HSE06@PBE gives the (10-10) face of rhombohedral InAlS₃ (R-3) (3.7 Å film) an electron affinity of 4.16 eV.